Relaxed structures from a DFT study of these cases:
- an N vacancy with added 2 H near the interface of Si2N2O on Si(001)
- an N vacancy near the interface of Si2N2O on Si(001)

They can include metastable forms and reference structures, such as a clean host or a free molecule. Learned potentials proposed many of the starting structures, and made any amorphous part.

A periodic cell (H10N49O25Si161, charge +1), relaxed in r2SCAN:
245
Lattice="11.5491 0 0 0 11.5491 0 -0.0578 0.2343 28.0609" pbc="T T T"
O 7.383 7.488 0.099
N 11.337 0.225 0.152
N 3.513 3.344 0.36
Si 9.497 3.895 0.714
Si 6.546 11.473 0.656
Si 1.389 0.336 0.892
Si 5.12 3.702 0.915
Si 5.913 7.638 0.861
Si 1.376 7.785 0.901
Si 9.713 0.093 0.98
Si 10.487 7.81 0.989
Si 2.087 4.026 1.152
Si 1.904 9.818 2.046
Si 5.819 1.807 2.094
Si 9.63 5.866 2.069
Si 5.972 9.648 2.099
Si 5.599 5.715 2.177
Si 9.53 2.056 2.251
Si 9.766 9.675 2.254
Si 1.673 2.088 2.416
Si 1.932 5.994 2.36
Si 7.654 5.819 3.444
Si 3.906 9.766 3.381
Si 3.813 1.922 3.484
Si 7.625 1.989 3.589
Si 11.479 5.784 3.594
Si 7.794 9.626 3.573
Si 0.097 9.758 3.623
Si 11.361 2.052 3.748
Si 3.838 5.936 3.684
Si 3.833 0.055 4.89
Si 3.836 3.89 4.87
Si 7.672 3.942 4.897
Si 7.686 7.71 4.913
Si 11.534 7.774 4.919
Si 3.871 7.902 4.914
Si 7.7 11.588 4.918
Si 11.51 0.087 5.021
Si 11.474 3.961 5.055
Si 1.927 0.084 6.3
Si 5.759 0.073 6.266
Si 9.576 0.06 6.348
Si 1.929 3.908 6.275
Si 5.745 3.948 6.256
Si 9.537 3.95 6.349
Si 1.926 7.795 6.271
Si 5.771 7.812 6.301
Si 9.604 7.76 6.303
Si 5.762 2.023 7.623
Si 1.936 5.843 7.618
Si 5.733 5.857 7.645
Si 1.92 2.01 7.658
Si 9.573 2.01 7.684
Si 9.579 5.859 7.706
Si 1.896 9.709 7.657
Si 5.759 9.732 7.669
Si 9.572 9.685 7.695
Si 3.843 2.039 9.003
Si 7.65 2.022 9.043
Si 11.528 2.017 9.008
Si 0.009 5.822 8.995
Si 3.819 5.838 9.022
Si 7.639 5.861 9.049
Si 3.824 9.726 9.024
Si 11.529 9.703 9.025
Si 7.65 9.73 9.066
Si 0.001 7.744 10.342
Si 3.816 7.774 10.347
Si -0.022 0.104 10.37
Si 3.83 0.137 10.37
Si 7.648 0.119 10.428
Si -0.008 3.919 10.409
Si 3.809 3.925 10.423
Si 7.652 3.932 10.435
Si 7.625 7.79 10.396
Si 9.611 0.104 11.737
Si 1.909 0.177 11.73
Si 1.916 7.782 11.72
Si 9.608 7.752 11.657
Si 5.707 0.132 11.792
Si 1.891 3.924 11.829
Si 5.715 3.915 11.807
Si 9.611 3.924 11.777
Si 5.69 7.762 11.752
Si 9.624 9.666 12.989
Si 1.902 9.769 12.984
Si 5.714 5.845 13.149
Si 1.915 5.896 13.141
Si 9.58 5.891 13.087
Si 5.641 9.707 13.062
Si 5.709 2.028 13.246
Si 9.639 1.992 13.161
Si 1.883 2.013 13.26
Si 7.648 9.564 14.225
Si 0.014 9.826 14.325
Si 11.501 6.032 14.433
Si 7.718 1.955 14.511
Si 7.663 5.799 14.47
Si 3.706 9.743 14.455
Si 3.821 5.845 14.567
Si 3.789 2.009 14.701
Si 11.493 2.043 14.66
Si 7.641 11.401 15.6
Si 7.591 7.763 15.739
Si -0.032 4.166 15.814
Si 3.712 7.838 15.831
Si 0.043 8.029 15.766
Si 7.8 3.899 15.881
Si 11.444 11.528 15.944
Si 3.773 11.54 16.019
Si 3.8 3.988 16.087
Si 9.564 8.235 16.887
Si 5.84 10.713 16.917
Si 5.646 8.188 17.08
Si 9.364 11.15 17.15
Si 5.892 3.674 17.216
Si 9.71 4.407 17.291
Si 1.765 4.518 17.285
Si 1.848 7.723 17.322
Si 1.776 11.181 17.364
O 9.31 1.02 18.021
N 9.093 9.609 18.016
N 1.667 6.093 18.057
N 6.105 2.205 18.256
H 10.043 3.36 18.28
Si 9.731 6.561 18.419
O 1.386 3.498 18.522
O 5.317 7.284 18.466
N 6.312 4.699 18.616
Si 6.164 0.519 18.734
N 1.541 0.733 18.856
N 8.249 7.17 19.076
Si 1.711 9.341 19.212
H 0.816 0.203 19.349
Si 5.512 5.973 19.42
Si 8.296 8.873 19.42
Si 8.865 1.48 19.497
Si 6.662 3.275 19.494
Si 1.654 2.322 19.553
N 10.992 6.943 19.642
N 4.854 11.262 19.641
Si 1.051 6.369 19.65
O 0.13 9.516 19.72
Si 3.288 0.326 19.766
N 7.511 0.497 19.884
N 3.339 2.062 19.866
H 7.909 6.7 19.91
O 6.822 9.407 19.891
N 8.253 3.034 19.989
N 4.101 5.14 19.989
O 10.159 1.207 20.448
N 2.053 7.839 20.425
N 2.495 10.486 20.453
Si 4.127 3.409 20.622
Si 10.835 8.402 20.581
Si 5.545 10.018 20.734
O 5.707 3.1 20.817
O 6.301 6.424 20.833
N 1.324 5.274 20.871
N 9.257 8.856 20.866
N 0.807 2.502 21.058
H 1.333 7.968 21.176
Si 3.008 5.453 21.256
N 4.809 8.557 21.4
Si 7.509 0.339 21.598
Si 10.819 2.09 21.65
Si 8.413 3.274 21.71
O 10.023 3.513 21.841
Si 3.221 8.107 21.83
N 3.088 3.844 21.866
Si 1.371 3.886 21.893
N 6.057 11.106 21.991
H 7.645 4.429 22.148
Si 5.983 7.411 22.108
O -0.02 8.251 22.083
Si 2.397 10.72 22.137
N 8.745 10.987 22.32
Si 8.733 9.306 22.439
N 8.043 1.768 22.505
N 3.104 6.563 22.53
O 3.608 11.721 22.471
N 7.24 8.447 22.714
O 1.089 11.404 22.763
N 2.639 9.251 22.928
Si 5.08 0.306 23.154
N 10.763 1.399 23.237
N 5.154 2.011 23.34
Si 9.14 0.706 23.426
H 6.059 2.463 23.403
N 0.842 4.255 23.504
N 5.42 6.379 23.475
H 6.907 8.722 23.641
Si 11.136 8.077 23.69
Si 0.84 1.036 23.871
O 7.973 6.052 23.859
N 10.573 6.498 23.9
N 9.78 9.13 23.87
N 2.226 2.089 23.952
Si 3.813 5.952 24.018
Si 3.904 2.59 24.303
N 3.518 4.29 24.439
Si 11.352 5.119 24.467
Si 6.56 5.935 24.621
Si 2.245 9.361 24.595
Si 1.92 3.632 24.699
Si 9.244 5.948 24.805
N 0.93 8.215 24.776
N 5.294 11.345 24.761
H 1.857 10.711 24.872
N 8.511 11.535 24.896
N 9.904 4.361 25.016
H 5.171 10.388 25.064
O 6.571 4.425 25.2
Si 9.227 10.014 25.257
O 0.593 0.669 25.434
N 3.231 6.766 25.422
O 3.5 9.278 25.682
O 6.465 7.063 25.795
N 0.66 5.576 25.921
Si 1.53 7.004 25.875
Si 5.408 0.939 26.048
N 4.141 2.073 25.973
N 6.862 1.917 26.115
O 8.093 9.158 26.059
O 8.958 6.681 26.228
N 9.805 1.72 26.282
N 1.64 3.244 26.35
O 10.429 10.473 26.258
Si 8.265 0.959 26.361
Si 9.774 3.418 26.435
Si 10.993 0.462 26.528
Si 6.881 3.585 26.585
Si 7.73 7.685 26.606
Si 3.577 7.952 26.643
Si 2.959 2.438 27.159
N 8.376 3.851 27.348
Si 0.799 4.429 27.278
N 2.004 7.727 27.372
O 5.471 11.603 27.42
O 5.788 4.211 27.557
H 10.025 8.203 27.639
N 10.793 3.958 27.693
O 4.745 8.042 27.716
O 2.422 1.016 27.79
N 8.154 0.279 27.994

A periodic cell (H10N49O25Si161, charge +1), relaxed in r2SCAN:
245
Lattice="11.5491 0 0 0 11.5491 0 -0.0578 0.2343 28.0609" pbc="T T T"
O 7.379 7.487 0.102
N 11.332 0.228 0.154
N 3.509 3.346 0.364
Si 9.491 3.898 0.711
Si 6.541 11.477 0.658
Si 1.385 0.339 0.892
Si 5.115 3.705 0.916
Si 5.909 7.639 0.859
Si 1.373 7.784 0.906
Si 9.708 0.096 0.979
Si 10.484 7.811 0.991
Si 2.081 4.029 1.152
Si 1.9 9.819 2.046
Si 5.816 1.81 2.096
Si 9.626 5.867 2.069
Si 5.968 9.649 2.098
Si 9.525 2.059 2.25
Si 5.595 5.717 2.177
Si 9.762 9.677 2.252
Si 1.67 2.091 2.416
Si 1.927 5.994 2.365
Si 7.65 5.82 3.443
Si 3.903 9.766 3.379
Si 3.809 1.923 3.484
Si 7.622 1.991 3.589
Si 11.474 5.784 3.595
Si 7.79 9.627 3.572
Si 0.093 9.759 3.622
Si 11.356 2.053 3.746
Si 3.834 5.936 3.686
Si 3.829 0.054 4.888
Si 3.834 3.89 4.87
Si 7.668 3.943 4.897
Si 7.683 7.71 4.912
Si 11.53 7.774 4.918
Si 3.868 7.903 4.913
Si 7.696 11.588 4.916
Si 11.506 0.087 5.019
Si 11.471 3.96 5.054
Si 1.923 0.084 6.298
Si 5.755 0.071 6.263
Si 9.572 0.06 6.346
Si 1.925 3.908 6.274
Si 5.742 3.947 6.257
Si 9.534 3.951 6.347
Si 1.923 7.795 6.27
Si 5.768 7.812 6.301
Si 9.601 7.761 6.301
Si 5.758 2.02 7.621
Si 1.934 5.842 7.616
Si 5.73 5.856 7.644
Si 1.917 2.009 7.656
Si 9.571 2.01 7.681
Si 9.578 5.859 7.703
Si 1.893 9.708 7.655
Si 5.756 9.732 7.668
Si 9.569 9.685 7.692
Si 3.839 2.035 9.001
Si 7.648 2.02 9.039
Si 11.524 2.015 9.005
Si 0.007 5.821 8.992
Si 3.816 5.837 9.021
Si 7.638 5.861 9.045
Si 3.821 9.726 9.023
Si 11.525 9.702 9.024
Si 7.648 9.729 9.063
Si -0.002 7.742 10.339
Si 3.814 7.773 10.345
Si 3.826 0.135 10.371
Si 7.651 0.118 10.425
Si 11.524 0.103 10.368
Si -0.011 3.917 10.405
Si 3.807 3.922 10.419
Si 7.649 3.93 10.427
Si 7.621 7.789 10.393
Si 9.612 0.1 11.739
Si 1.902 0.174 11.731
Si 1.913 7.783 11.717
Si 9.604 7.751 11.654
Si 5.711 0.132 11.784
Si 1.888 3.918 11.823
Si 5.715 3.917 11.802
Si 9.605 3.915 11.77
Si 5.688 7.762 11.751
Si 9.628 9.661 12.992
Si 1.901 9.766 12.987
Si 5.705 5.845 13.149
Si 1.911 5.891 13.131
Si 9.561 5.882 13.071
Si 5.65 9.711 13.055
Si 5.721 2.029 13.234
Si 9.641 1.988 13.163
Si 1.881 2.011 13.259
Si 7.652 9.564 14.226
Si 0.015 9.814 14.335
Si 11.485 6.015 14.403
Si 3.717 9.764 14.442
Si 7.722 1.949 14.515
Si 7.653 5.797 14.469
Si 3.807 5.856 14.568
Si 3.803 2.002 14.679
Si 11.493 2.023 14.668
Si 7.657 11.396 15.608
Si 7.577 7.761 15.739
Si -0.001 7.987 15.747
Si 11.464 4.168 15.802
Si 3.705 7.864 15.816
Si 7.788 3.898 15.881
Si 11.462 11.509 15.964
Si 3.792 11.554 16.013
Si 3.804 3.975 16.065
Si 9.539 8.218 16.904
Si 5.85 10.716 16.92
Si 5.636 8.194 17.081
Si 5.889 3.666 17.227
Si 1.74 4.419 17.23
Si 9.376 11.137 17.166
Si 9.686 4.408 17.312
Si 1.819 7.819 17.276
Si 1.816 11.168 17.361
O 9.315 1.009 18.031
N 9.093 9.597 18.028
N 1.857 6.067 18.095
N 6.102 2.2 18.262
H 10.047 3.344 18.27
H 2.84 6.008 18.415
O 5.304 7.264 18.449
O 1.367 3.451 18.498
Si 9.736 6.562 18.451
N 6.323 4.696 18.618
Si 6.166 0.511 18.746
N 1.547 0.698 18.866
N 8.258 7.16 19.12
Si 1.759 9.276 19.287
Si 5.526 5.972 19.427
H 0.831 11.696 19.351
Si 8.869 1.472 19.507
Si 6.667 3.269 19.498
Si 8.318 8.869 19.457
Si 1.645 2.293 19.559
N 11.032 6.968 19.614
N 4.86 11.251 19.644
O 0.17 9.54 19.729
Si 3.293 0.305 19.78
Si 1.102 6.489 19.764
N 7.513 0.494 19.89
N 3.334 2.048 19.862
N 4.09 5.13 19.948
O 6.835 9.398 19.921
N 8.256 3.03 19.99
H 7.931 6.699 19.965
N 2.169 7.821 20.291
O 10.165 1.209 20.455
N 2.513 10.479 20.483
Si 4.123 3.393 20.611
Si 10.914 8.42 20.618
O 5.704 3.103 20.816
O 6.272 6.431 20.844
Si 5.534 10 20.756
N 1.346 5.272 20.857
N 9.309 8.855 20.878
N 0.808 2.51 21.06
Si 3.028 5.457 21.254
N 4.761 8.568 21.417
Si 7.503 0.333 21.606
Si 10.821 2.095 21.659
Si 8.413 3.272 21.715
O 10.022 3.517 21.842
Si 3.103 8.109 21.772
N 3.103 3.846 21.861
Si 1.381 3.895 21.892
N 6.049 11.111 21.997
H 7.643 4.429 22.144
Si 5.938 7.436 22.113
O 0.017 8.242 22.109
Si 2.393 10.718 22.163
N 8.741 10.983 22.323
Si 8.741 9.298 22.439
N 8.042 1.766 22.506
N 3.091 6.568 22.517
O 3.601 11.727 22.493
N 7.229 8.455 22.697
O 1.082 11.423 22.762
N 2.617 9.248 22.941
Si 5.076 0.308 23.164
N 10.758 1.407 23.245
N 5.154 2.016 23.347
Si 9.139 0.703 23.427
H 6.058 2.467 23.412
N 0.84 4.261 23.498
N 5.405 6.391 23.479
H 6.895 8.755 23.616
Si 11.14 8.077 23.689
Si 0.839 1.045 23.878
O 7.964 6.057 23.86
N 10.566 6.5 23.902
N 9.775 9.127 23.876
N 2.222 2.101 23.954
Si 3.797 5.971 24.009
Si 3.9 2.602 24.304
N 3.512 4.303 24.437
Si 11.345 5.122 24.462
Si 6.549 5.944 24.619
Si 2.232 9.36 24.6
Si 1.917 3.644 24.701
Si 9.237 5.951 24.805
N 0.914 8.221 24.8
N 5.291 11.347 24.771
H 1.846 10.712 24.875
N 8.508 11.536 24.898
N 9.897 4.362 25.014
H 5.146 10.394 25.077
O 6.561 4.433 25.201
Si 9.224 10.013 25.259
O 0.591 0.681 25.441
N 3.219 6.775 25.421
O 3.484 9.288 25.697
O 6.458 7.069 25.797
N 0.656 5.572 25.919
Si 1.52 7.007 25.881
N 4.138 2.082 25.975
Si 5.403 0.946 26.051
N 6.858 1.921 26.116
O 8.092 9.162 26.069
O 8.951 6.682 26.23
N 9.799 1.723 26.287
O 10.425 10.478 26.261
Si 8.26 0.961 26.36
N 1.637 3.247 26.352
Si 9.769 3.421 26.433
Si 10.988 0.466 26.529
Si 6.875 3.591 26.583
Si 7.725 7.687 26.606
Si 3.568 7.955 26.646
Si 2.955 2.442 27.16
N 8.37 3.856 27.347
Si 0.794 4.431 27.277
N 2.001 7.718 27.383
O 5.462 11.615 27.428
O 5.785 4.214 27.561
H 10.024 8.201 27.64
N 10.788 3.96 27.694
O 4.739 8.042 27.718
O 2.419 1.019 27.793
N 8.148 0.282 27.996

A periodic cell (H10N49O25Si161, charge +1), relaxed in r2SCAN:
245
Lattice="11.5491 0 0 0 11.5491 0 -0.0578 0.2343 28.0609" pbc="T T T"
O 7.364 7.507 0.101
N 11.322 0.23 0.156
N 3.497 3.342 0.368
Si 9.483 3.902 0.72
Si 6.535 11.478 0.658
Si 1.375 0.336 0.893
Si 5.103 3.706 0.916
Si 5.895 7.647 0.863
Si 1.36 7.785 0.913
Si 9.699 0.095 0.979
Si 10.473 7.809 0.994
Si 2.071 4.028 1.157
Si 1.891 9.817 2.05
Si 5.809 1.809 2.094
Si 9.618 5.867 2.077
Si 5.96 9.652 2.102
Si 5.588 5.717 2.176
Si 9.52 2.056 2.251
Si 9.753 9.676 2.253
Si 1.663 2.086 2.417
Si 1.921 5.992 2.368
Si 7.641 5.814 3.446
Si 3.895 9.761 3.382
Si 3.805 1.915 3.482
Si 7.616 1.983 3.589
Si 11.469 5.777 3.598
Si 7.783 9.62 3.574
Si 0.084 9.752 3.623
Si 11.351 2.042 3.747
Si 3.83 5.93 3.687
Si 3.826 0.047 4.889
Si 3.832 3.881 4.868
Si 7.664 3.934 4.896
Si 7.678 7.702 4.913
Si 11.527 7.765 4.919
Si 3.865 7.896 4.915
Si 7.692 11.581 4.917
Si 11.502 0.077 5.021
Si 11.469 3.949 5.052
Si 1.921 0.071 6.298
Si 5.752 0.058 6.264
Si 1.924 3.893 6.27
Si 5.74 3.933 6.256
Si 9.533 3.935 6.342
Si 9.598 7.747 6.3
Si 1.921 7.783 6.269
Si 5.765 7.8 6.303
Si 9.569 11.596 6.345
Si 5.758 2.005 7.62
Si 1.935 5.826 7.611
Si 5.731 5.84 7.644
Si 1.917 1.995 7.655
Si 9.571 1.996 7.678
Si 9.579 5.84 7.697
Si 1.893 9.694 7.655
Si 5.757 9.719 7.67
Si 9.569 9.671 7.691
Si 3.84 2.017 9.001
Si 7.65 2 9.035
Si 11.525 1.997 9.003
Si 0.008 5.799 8.984
Si 3.816 5.816 9.018
Si 7.644 5.836 9.04
Si 3.821 9.708 9.024
Si 11.525 9.684 9.022
Si 7.651 9.71 9.064
Si 0.002 7.718 10.329
Si 3.817 7.75 10.341
Si 3.828 0.117 10.371
Si 7.658 0.1 10.423
Si -0.008 3.899 10.401
Si 3.808 3.902 10.419
Si 7.651 3.905 10.426
Si 7.635 7.762 10.384
Si -0.022 11.634 10.367
Si 1.904 0.151 11.731
Si 5.703 7.725 11.732
Si 9.616 7.724 11.652
Si 1.912 7.755 11.708
Si 9.618 11.63 11.741
Si 5.717 0.11 11.779
Si 1.889 3.894 11.823
Si 5.716 3.888 11.802
Si 9.61 3.891 11.765
Si 9.651 9.636 12.987
Si 1.903 9.735 12.975
Si 5.672 9.671 13.022
Si 5.712 5.817 13.145
Si 1.914 5.867 13.128
Si 9.569 5.852 13.069
Si 5.716 2 13.238
Si 9.656 1.97 13.167
Si 1.882 1.987 13.261
Si 7.667 9.532 14.205
Si 0.03 9.79 14.344
Si 11.49 5.978 14.403
Si 3.746 9.703 14.391
Si 7.729 1.945 14.504
Si 7.66 5.774 14.467
Si 3.814 5.825 14.561
Si 3.797 1.955 14.686
Si 11.505 1.993 14.687
Si 7.708 11.38 15.564
Si 7.585 7.741 15.732
Si 0 7.95 15.734
Si 11.485 4.141 15.823
Si 3.694 7.833 15.805
Si 7.796 3.883 15.891
Si 3.751 11.46 15.957
Si 11.48 11.474 15.992
Si 3.801 3.947 16.059
Si 5.874 10.726 16.818
Si 9.542 8.204 16.901
Si 5.634 8.166 17.062
Si 5.882 3.683 17.225
Si 9.391 11.121 17.163
Si 1.762 4.412 17.258
Si 9.7 4.394 17.32
Si 1.804 7.813 17.27
Si 1.811 11.172 17.437
O 9.287 1.007 18.006
N 9.088 9.585 18.028
N 1.866 6.074 18.094
N 6.089 2.215 18.272
H 10.067 3.332 18.279
H 2.848 6.03 18.417
Si 9.741 6.553 18.453
O 5.304 7.277 18.46
O 1.439 3.499 18.572
N 6.307 4.708 18.619
Si 6.234 0.527 18.658
N 1.926 0.818 18.68
H 4.595 10.46 18.776
N 8.258 7.15 19.12
Si 1.714 9.351 19.29
Si 5.521 5.983 19.446
Si 8.877 1.486 19.487
Si 1.743 2.264 19.546
Si 6.664 3.291 19.507
Si 8.325 8.856 19.459
N 4.837 11.118 19.533
N 11.027 6.969 19.616
Si 3.229 0.361 19.777
Si 1.107 6.513 19.758
O 0.133 9.548 19.751
N 7.502 0.508 19.866
O 6.837 9.401 19.926
N 8.261 3.041 19.97
N 4.103 5.149 20.004
H 7.938 6.691 19.968
N 3.413 2.043 20.088
N 2.159 7.864 20.282
O 10.152 1.203 20.444
N 2.502 10.527 20.506
Si 10.904 8.415 20.628
Si 4.156 3.421 20.736
Si 5.583 9.951 20.838
O 5.756 3.169 20.864
N 1.34 5.302 20.865
O 6.287 6.453 20.854
N 9.294 8.841 20.892
N 0.834 2.506 21.035
Si 3.01 5.492 21.279
N 4.749 8.566 21.451
Si 7.494 0.372 21.585
Si 10.847 2.088 21.625
Si 8.438 3.292 21.694
O 10.048 3.516 21.806
Si 3.07 8.136 21.782
Si 1.37 3.906 21.882
N 3.092 3.909 21.927
N 6.002 11.194 21.945
H 7.702 4.467 22.131
Si 5.924 7.425 22.135
O 0.008 8.238 22.118
Si 2.372 10.745 22.179
N 8.7 10.997 22.319
Si 8.727 9.312 22.442
N 8.036 1.792 22.488
N 3.065 6.606 22.539
O 3.579 11.734 22.557
N 7.184 8.51 22.689
O 1.061 11.434 22.786
N 2.594 9.271 22.952
Si 5.058 0.346 23.177
N 10.746 1.421 23.228
N 5.133 2.053 23.348
Si 9.13 0.723 23.413
H 6.036 2.503 23.429
N 0.815 4.267 23.495
N 5.387 6.384 23.486
H 6.821 8.866 23.577
Si 11.127 8.087 23.694
Si 0.821 1.07 23.881
O 7.944 6.094 23.862
N 10.547 6.513 23.911
N 9.761 9.143 23.872
N 2.205 2.123 23.964
Si 3.772 5.987 24.021
Si 3.875 2.623 24.319
N 3.492 4.324 24.475
Si 11.324 5.128 24.458
Si 6.535 5.956 24.63
Si 2.211 9.376 24.612
Si 1.891 3.667 24.711
Si 9.217 5.968 24.809
N 0.897 8.229 24.809
N 5.32 11.363 24.767
H 1.811 10.72 24.901
N 8.504 11.558 24.889
N 9.872 4.377 25.017
H 5.132 10.415 25.07
O 6.567 4.445 25.207
Si 9.211 10.031 25.255
O 0.572 0.703 25.442
N 3.207 6.798 25.43
O 3.469 9.309 25.706
O 6.435 7.085 25.803
N 0.655 5.569 25.912
Si 1.507 7.014 25.885
N 4.125 2.081 25.979
Si 5.399 0.956 26.057
N 6.849 1.934 26.121
O 8.076 9.179 26.062
O 8.929 6.696 26.234
N 9.787 1.738 26.295
O 10.411 10.491 26.26
Si 8.252 0.973 26.36
N 1.619 3.246 26.361
Si 9.753 3.436 26.439
Si 10.975 0.479 26.532
Si 6.867 3.601 26.591
Si 7.706 7.706 26.605
Si 3.55 7.975 26.654
Si 2.94 2.439 27.164
Si 0.784 4.435 27.282
N 8.357 3.866 27.36
N 1.982 7.728 27.388
O 5.455 11.617 27.428
O 5.765 4.221 27.557
H 10.016 8.198 27.642
N 10.775 3.977 27.696
O 4.72 8.056 27.729
O 2.409 1.013 27.793
N 8.14 0.284 27.993

A periodic cell (H10N49O25Si161, charge +3), relaxed in HSE06:
245
Lattice="11.5491 0 0 0 11.5491 0 -0.0578 0.2343 28.0609" pbc="T T T"
O 7.388 7.509 0.106
N 11.315 0.236 0.187
N 3.503 3.355 0.381
Si 9.5 3.897 0.72
Si 6.532 11.478 0.671
Si 1.379 0.342 0.909
Si 5.11 3.701 0.94
Si 5.926 7.632 0.887
Si 1.368 7.772 0.917
Si 9.694 0.093 1.007
Si 10.481 7.803 1.008
Si 2.075 4.028 1.168
Si 1.891 9.812 2.047
Si 5.804 1.8 2.111
Si 9.625 5.859 2.083
Si 5.962 9.647 2.109
Si 5.602 5.708 2.196
Si 9.519 2.058 2.26
Si 9.754 9.667 2.266
Si 1.663 2.087 2.429
Si 1.92 5.99 2.377
Si 3.892 9.756 3.381
Si 3.8 1.91 3.491
Si 7.651 5.804 3.456
Si 7.614 1.982 3.596
Si 11.469 5.773 3.604
Si 7.783 9.614 3.58
Si 0.088 9.746 3.626
Si 3.831 5.928 3.691
Si 11.348 2.043 3.756
Si 3.823 3.878 4.867
Si 7.661 3.929 4.902
Si 7.673 7.696 4.916
Si 11.52 7.761 4.921
Si 3.856 7.894 4.915
Si 3.818 11.588 4.89
Si 7.69 11.575 4.916
Si 11.5 0.072 5.021
Si 11.463 3.949 5.06
Si 5.73 3.93 6.247
Si 1.914 0.065 6.299
Si 5.747 0.051 6.257
Si 1.918 3.891 6.272
Si 9.525 3.932 6.348
Si 9.59 7.743 6.301
Si 1.912 7.778 6.27
Si 5.756 7.795 6.296
Si 9.565 11.588 6.342
Si 5.745 2.002 7.603
Si 1.92 5.823 7.614
Si 5.713 5.835 7.63
Si 1.906 1.991 7.65
Si 9.561 1.988 7.67
Si 9.56 5.839 7.7
Si 1.883 9.688 7.654
Si 5.746 9.712 7.661
Si 9.557 9.665 7.687
Si 3.832 2.012 8.985
Si 7.632 1.996 9.014
Si 11.51 1.991 8.992
Si -0.011 5.794 8.985
Si 3.806 5.81 9.011
Si 7.614 5.832 9.032
Si 3.812 9.704 9.015
Si 11.511 9.677 9.016
Si 7.637 9.704 9.055
Si -0.022 7.715 10.327
Si 3.808 7.745 10.33
Si 3.818 0.116 10.355
Si 7.626 0.1 10.4
Si 3.798 3.893 10.403
Si 7.628 3.897 10.407
Si 11.517 3.888 10.393
Si 7.602 7.757 10.376
Si 11.506 11.628 10.352
Si 9.58 7.706 11.639
Si 1.891 0.152 11.701
Si 1.901 7.741 11.687
Si 5.677 7.743 11.741
Si 9.581 11.634 11.706
Si 5.697 0.116 11.773
Si 1.877 3.874 11.795
Si 5.701 3.868 11.79
Si 9.579 3.877 11.751
Si 9.554 9.638 12.934
Si 1.889 9.731 12.932
Si 5.626 9.699 13.042
Si 9.605 1.958 13.145
Si 1.913 5.844 13.094
Si 5.735 5.808 13.108
Si 9.544 5.834 13.062
Si 1.863 1.974 13.24
Si 5.694 1.994 13.25
Si 7.614 9.565 14.235
Si 11.511 9.795 14.205
Si 11.497 5.894 14.382
Si 3.68 9.754 14.414
Si 7.702 1.931 14.524
Si 3.83 5.758 14.496
Si 7.651 5.764 14.479
Si 11.467 2.001 14.625
Si 3.759 1.956 14.691
Si 11.406 7.968 15.582
Si 7.57 11.385 15.642
Si 7.546 7.747 15.727
Si 3.794 7.798 15.697
Si 11.342 11.461 15.831
Si 7.819 3.876 15.902
Si -0.008 4.086 15.861
Si 3.698 11.501 16.041
Si 3.829 3.94 16.054
Si 1.765 7.436 16.762
Si 9.503 8.197 16.892
Si 5.76 10.685 16.959
Si 5.633 8.176 17.098
Si 9.328 11.134 17.144
Si 5.904 3.62 17.215
Si 9.738 4.397 17.33
Si 1.84 4.456 17.295
Si 1.607 11.327 17.311
N 1.703 6.149 17.94
N 9.172 9.587 18.03
O 9.364 0.973 18.073
O 1.639 9.813 18.14
N 6.089 2.149 18.272
H 10.039 3.363 18.344
Si 9.802 6.582 18.443
H 0.033 0.944 18.479
N 1.05 0.922 18.535
O 5.306 7.271 18.478
N 6.297 4.656 18.615
O 1.607 3.584 18.651
Si 6.146 0.468 18.789
N 8.357 7.17 19.178
Si 5.528 5.945 19.418
Si 8.853 1.473 19.523
Si 1.595 2.215 19.507
Si 6.621 3.231 19.507
N 11.144 7.15 19.529
H 3.143 7.958 19.522
Si 8.44 8.873 19.479
Si 1.146 6.48 19.563
Si 1.406 9.578 19.748
N 4.926 11.16 19.795
N 7.508 0.483 19.916
N 3.271 1.948 19.906
N 8.212 3.018 20.007
N 4.091 5.146 19.959
H 7.991 6.694 19.995
O 6.962 9.381 19.982
N 2.337 7.99 20.159
Si 3.585 0.36 20.417
O 10.124 1.229 20.502
Si 4.042 3.409 20.557
N 2.274 10.787 20.599
Si 11.063 8.486 20.658
O 5.607 3.049 20.784
N 1.35 5.412 20.818
O 6.299 6.412 20.824
Si 5.705 9.97 20.85
N 9.465 8.954 20.872
N 0.756 2.565 21.009
Si 3.026 5.487 21.247
N 4.855 8.573 21.457
Si 7.561 0.357 21.636
Si 10.803 2.14 21.674
Si 8.389 3.283 21.723
O 9.99 3.556 21.842
N 3.039 3.874 21.817
Si 1.325 3.963 21.817
Si 3.237 8.174 21.87
H 7.582 4.42 22.141
Si 6.031 7.394 22.116
N 6.129 11.111 22.097
O 3.675 0.274 22.223
O 0.136 8.222 22.151
Si 2.331 10.803 22.293
N 8.803 11.018 22.342
Si 8.835 9.335 22.436
N 8.047 1.785 22.538
N 3.124 6.618 22.503
N 7.331 8.436 22.653
N 2.714 9.342 22.993
O 1.095 11.45 22.992
Si 5.149 0.376 23.187
N 10.764 1.47 23.273
N 5.141 2.065 23.362
H 6.027 2.553 23.393
N 0.835 4.303 23.447
Si 9.156 0.738 23.468
N 5.445 6.399 23.477
H 7.062 8.642 23.617
Si 11.18 8.083 23.723
O 7.975 6.048 23.875
N 10.568 6.528 23.928
N 9.839 9.162 23.874
Si 0.814 1.164 23.982
N 2.225 2.157 23.969
Si 3.834 6.001 24.012
Si 3.89 2.643 24.346
N 3.52 4.346 24.404
Si 11.344 5.131 24.444
Si 6.569 5.944 24.647
Si 1.915 3.733 24.695
Si 2.257 9.377 24.691
Si 9.245 5.96 24.829
N 0.965 8.218 24.807
N 5.151 11.392 24.773
N 8.504 11.546 24.91
N 9.91 4.375 25.015
H 1.839 10.715 24.991
H 5.047 10.43 25.068
O 6.554 4.44 25.226
Si 9.249 10.034 25.265
N 3.257 6.803 25.411
O 0.601 0.747 25.518
O 3.52 9.29 25.75
O 6.476 7.09 25.795
N 0.72 5.542 25.867
Si 1.562 6.991 25.881
N 4.137 2.127 25.997
O 8.124 9.154 26.042
Si 5.382 0.978 26.079
N 6.85 1.922 26.117
O 8.953 6.68 26.248
N 9.787 1.733 26.288
N 1.655 3.272 26.339
O 10.445 10.504 26.256
Si 8.252 0.967 26.388
Si 9.769 3.433 26.437
Si 10.976 0.491 26.575
Si 6.876 3.59 26.605
Si 7.74 7.699 26.62
Si 3.589 7.943 26.683
Si 2.942 2.462 27.182
Si 0.803 4.43 27.279
N 8.376 3.858 27.35
N 2.016 7.687 27.389
O 5.464 11.616 27.422
O 5.789 4.198 27.586
N 10.791 3.981 27.682
O 4.754 8.008 27.746
H 10.021 8.194 27.656
O 2.4 1.039 27.799
N 8.14 0.286 28.009
